First-principles data

Compound & System & Theory & Remark & Decadic logarithm of the rate coefficient in s⁻¹ for reaction out of the adsorbed state at 250 °C \\
\hline
methylated amorphous SiO2 (a model of SiOCH), with 2.8 Si-CH3 and 1.4 OH per nm², carrying the product of O-H* + Ru(C6H6)(chd) → O-Ru(C6H6)(chd·H)* & reaction Ru(C6H6)(chd·H)* + H2 → RuH(C6H6)(chd·H)* + H* (with that H on an atom that held the fragment), 1.45 nm² cell, gas at 10 Pa & transition-state theory on rev-vdW-DF2//r2SCAN+rVV10 & not checked against measurements; a lower path may exist; one patch of a glass that a learned potential made; the slab may have a lower form; with estimated vibrations & -1.4 \\